tetragonal WAsBi (I4/mmm); rev-vdW-DF2; formation energy per atom 0.14 eV atom⁻¹